Computed values

## Th2O(PO4)2 (dithorium oxide phosphate) (No. 64)
r2SCAN+rVV10 results
density: 5.18 g/cm³
energy above competing phases: 27 meV/atom
cohesive energy: 6.79 eV/atom

## SrZnSi2N4 (P-62c)
r²SCAN results
gap's change for 1% of stretch in the plane: -47 meV

## antifluorite dicalcium stannide
the RPA on formation and cohesion (on PBEsol's orbitals) results
cohesive energy by the RPA: 2.72 eV per atom

## VWO5 (No. 129)
PBE results
net magnetic moment: 0.0 μB per atom

## defect chalcopyrite mercury thiogallate, wavelength: 2090
crystal optics for second-harmonic generation (r2SCAN+rVV10's bands, shifted to HSE06's gap) results
birefringence at 2090 nm: 0.057
shortest phase-matched harmonic: 773 nm
experimental value: size of the birefringence = 0.06 (defect chalcopyrite, approximate)

## VIrB (P-62m), no spin
r²SCAN results
bulk modulus: 302 GPa

## hydroxylborite (Mg3(BO3)(OH)3)
r2SCAN+rVV10 results
net magnetic moment: 0.0 μB per atom

## K2Mg(CO3)2 (potassium magnesium carbonate) (No. 166)
r2SCAN+rVV10 results
volume: 12 Å³ per atom